Formula & Space group & System & Functional & Remark & Result \\
\hline
baddeleyite-type HfO$_{2}$ & - & C$_\text{O}$-V$_\text{O}$, on O bonded to 4 Hf at 2.20 Å on average and O bonded to 3 Hf at 2.08 Å on average, magnetization 0 μB per cell at charge +2 and 1 μB per cell at charge +1, not the lowest-energy form at charge +1 & HSE06 & it has rearranged away from the named sites; one charge is never the lowest (negative U); the host also self-traps holes; such energies were too low in their lab check & vertical luminescence energy for valence-band hole capture, initial defect charge +1 3.07 eV; vertical excitation energy from the VBM to the defect level, initial charge state +2 5.58 eV \\
4H-CSi & - & F$_\text{C}$-V$_\text{C}$, both on k sites of C, spin moment 0 μB in charge state +3 and 1 μB in charge state +2, metastable in charge state +3 & HISS & such values missed their lab check & vertical emission energy for radiative electron capture at charge state +3 1.80 eV; Franck-Condon photoionization energy for electron release from charge +2 3.05 eV; vertical luminescence energy for valence-band hole capture, initial defect charge +2 0.63 eV; vertical excitation energy from the VBM to the defect level, initial charge state +3 1.88 eV \\
HfO$_{4}$Zr & Pc & V$_\text{O}$-V$_\text{O}$, Hf2Zr2-coordinated O site (⟨d⟩ 2.19 Å) and Hf2Zr2-coordinated O site (⟨d⟩ 2.19 Å), net magnetization 0 μB at charge 0, 1 μB at charge -1, charge 0 in a metastable form & HISS & one charge is never the lowest (negative U); the host also self-traps holes; such values missed their lab check & vertical luminescence energy for valence-band hole capture, initial defect charge -1 4.89 eV; vertical excitation energy from the VBM to the defect level, initial charge state 0 6.39 eV \\